Task: estimate the DFT (r2SCAN) result for Ca2Zn3CdGa2Al2 (C2).
Answer: crystal density 4.890 g/cm^3, average nearest-neighbor distance 2.674 Å, lattice constant a 5.870 Å, lattice parameter b 11.38 Å, cell length c 5.922 Å and conventional unit-cell parameter β 91.00 °

Task: estimate the hybrid DFT (HSE06) result for Ag3VTe4 (P-43m) (+2% biaxial strain in the (110) plane).
Answer: crystal density 5.249 g/cm^3, average nearest-neighbor distance 2.639 Å, shortest Ag–X distance (X in the first shell) 2.750 Å, longest Ag–X distance (X = first-shell neighbor) 2.768 Å and out-of-plane strain ε_⊥ for the (110) orientation -1.791 %

Q: What does DFT (r2SCAN) give for V4CuRe3As4 (I4mm)?
A: The crystal density is 10.84 g/cm^3, the average nearest-neighbor distance is 2.527 Å, the lattice constant a is 5.236 Å, the cell length c is 12.57 Å, the average distance between Cu and its 9 nearest neighbours is 2.633 Å and the average distance between Re and its 9 nearest neighbours is 2.654 Å.

Task: estimate the DFT-PBEsol result for strontium aluminum tantalum oxide (Sr2AlTaO6) (C2/m).
Answer: crystal density 6.766 g/cm^3, average nearest-neighbor distance 2.070 Å, lattice constant a 9.524 Å, lattice parameter b 5.499 Å, cell length c 5.502 Å and conventional unit-cell parameter β 125.3 °

Task: estimate the DFT (r2SCAN) result for Zn5Se3Te2 (Imm2).
Answer: crystal density 5.447 g/cm^3, average nearest-neighbor distance 2.494 Å, lattice constant a 4.140 Å, lattice parameter b 20.68 Å, cell length c 5.833 Å and mean distance between the zinc site and the 4 closest atoms 2.534 Å

Q: What does r²SCAN+D3(BJ) give for Hf3TaS6Te2 (C2/m)?
A: The crystal density is 6.743 g/cm^3, the average nearest-neighbor distance is 2.553 Å, the lattice constant a is 12.56 Å, the lattice parameter b is 7.245 Å, the cell length c is 6.299 Å and the conventional unit-cell parameter β is 90.24 °.

Task: estimate the DFT (r2SCAN) result for Nb2Ga5Pd intermetallic (C222).
Answer: crystal density 8.437 g/cm^3, average nearest-neighbor distance 2.661 Å, lattice constant a 5.314 Å, lattice parameter b 8.860 Å, cell length c 5.358 Å and average distance between Pd and its 12 nearest neighbours 2.829 Å

Task: estimate the DFT-PBEsol result for ScLa2Y (P4/mmm).
Answer: crystal density 5.513 g/cm^3, average nearest-neighbor distance 3.430 Å, lattice constant a 5.709 Å, cell length c 3.805 Å and mean distance between the scandium site and the 14 closest atoms 3.657 Å

Q: What does DFT (r2SCAN) give for HfPtAg2 intermetallic (I4/mmm)?
A: The crystal density is 14.14 g/cm^3, the average nearest-neighbor distance is 2.799 Å, the lattice constant a is 3.959 Å, the cell length c is 8.828 Å and the mean distance between the silver site and the 12 closest atoms is 2.910 Å.

Experimentally, unstrained MgTe (hexagonal, P63mc) has a density of 3.86 g/cm³.
Task: estimate the DFT (r2SCAN) result for MgTe (F-43m) (-1.2% uniaxial strain along [110]).
Answer: crystal density 3.758 g/cm^3, average nearest-neighbor distance 2.791 Å, shortest Te–X distance (X in the first shell) 2.791 Å, longest Te–X distance (X = first-shell neighbor) 2.796 Å and avg. transverse strain ε_T 0.389 %

Experiment gives TiAu (P4/nmm) a = 3.33 Å (TiCu type (B11), room-temperature phase).
Q: What does DFT (r2SCAN) give for B11 TiAu (P4/nmm)?
A: The crystal density is 12.08 g/cm^3, the average nearest-neighbor distance is 2.720 Å, the lattice constant a is 3.324 Å, the cell length c is 6.093 Å and the mean distance between the titanium site and the 12 closest atoms is 2.926 Å.

Q: What does DFT (r2SCAN) give for InGaAl2P4 (P-42m)?
A: The crystal density is 3.480 g/cm^3, the average nearest-neighbor distance is 2.396 Å, the lattice constant a is 5.580 Å, the cell length c is 5.555 Å and the mean distance between the phosphorus site and the 4 closest atoms is 2.414 Å.

Q: What does DFT (r2SCAN) give for Ta4CO3 (Pm-3m)?
A: The crystal density is 14.64 g/cm^3, the average nearest-neighbor distance is 2.232 Å, the lattice constant a is 4.463 Å, the average distance between C and its 6 nearest neighbours is 2.232 Å and the average distance between O and its 6 nearest neighbours is 2.232 Å.

Q: What does DFT (r2SCAN) give for Sr2Au3Sn intermetallic (R-3m)?
A: The crystal density is 10.14 g/cm^3, the average nearest-neighbor distance is 3.045 Å, the lattice constant a is 6.019 Å, the cell length c is 13.85 Å and the mean distance between the gold site and the 12 closest atoms is 3.204 Å.

Task: estimate the hybrid DFT (HSE06) result for YIn2AlN4 (Pmm2).
Answer: crystal density 5.730 g/cm^3, average nearest-neighbor distance 2.039 Å, lattice constant a 3.466 Å, lattice parameter b 7.169 Å, cell length c 4.684 Å and average distance between In and its 4 nearest neighbours 2.162 Å

Task: estimate the hybrid DFT (HSE06) result for Cs2RbAsF6 (Fm-3m) (+1.6% uniaxial strain along [110]).
Answer: crystal density 4.154 g/cm^3, average nearest-neighbor distance 2.376 Å, shortest Cs–X distance (X in the first shell) 3.335 Å, longest Cs–X distance (X = first-shell neighbor) 3.434 Å and avg. transverse strain ε_T -0.569 %

Task: estimate the DFT (r2SCAN) result for CaC4S4 (I41/amd).
Answer: crystal density 1.672 g/cm^3, average nearest-neighbor distance 1.663 Å, lattice constant a 8.846 Å, cell length c 10.98 Å and S-site bond distance averaged over the first neighbor shell 1.692 Å

Q: What does hybrid DFT (HSE06) give for Al4GeAs2Se (I-42m)?
A: The crystal density is 3.638 g/cm^3, the average nearest-neighbor distance is 2.453 Å, the lattice constant a is 5.706 Å and the average distance between Al and its 4 nearest neighbours is 2.476 Å.

As measured, Sr2ScSbO6 (tetragonal) has a density of 5.49 g/cm³.
Q: What does DFT (r2SCAN) give for Sr2ScSbO6 (Fm-3m)?
A: The crystal density is 5.545 g/cm^3, the average nearest-neighbor distance is 2.154 Å, the lattice constant a is 8.065 Å and the average distance between Sr and its 12 nearest neighbours is 2.852 Å.

Q: What does DFT (r2SCAN) give for CuInGe (F-43m)?
A: The crystal density is 6.992 g/cm^3, the average nearest-neighbor distance is 2.685 Å, the lattice constant a is 6.201 Å and the mean distance between the copper site and the 4 closest atoms is 2.685 Å.

Q: What does DFT (r2SCAN) give for Hf3NbC2N2 (Cmmm)?
A: The crystal density is 11.99 g/cm^3, the average nearest-neighbor distance is 2.258 Å, the lattice constant a is 6.454 Å, the lattice parameter b is 9.060 Å, the cell length c is 3.222 Å and the mean distance between the niobium site and the 6 closest atoms is 2.282 Å.

Task: estimate the r²SCAN+rVV10 result for TiHfSSe3 (P3m1).
Answer: crystal density 5.959 g/cm^3, average nearest-neighbor distance 2.569 Å, lattice constant a 3.624 Å, cell length c 12.13 Å and mean distance between the hafnium site and the 6 closest atoms 2.591 Å

Task: estimate the hybrid DFT (HSE06) result for CdZn2SSe2 (I-4m2).
Answer: crystal density 5.036 g/cm^3, average nearest-neighbor distance 2.455 Å, lattice constant a 4.050 Å, cell length c 17.42 Å and mean distance between the cadmium site and the 4 closest atoms 2.630 Å

Q: What does DFT (r2SCAN) give for MgPbGeO4 (Pmc21)?
A: The crystal density is 6.792 g/cm^3, the average nearest-neighbor distance is 2.059 Å, the lattice constant a is 3.216 Å, the lattice parameter b is 9.997 Å, the cell length c is 5.599 Å and the mean distance between the magnesium site and the 7 closest atoms is 2.320 Å.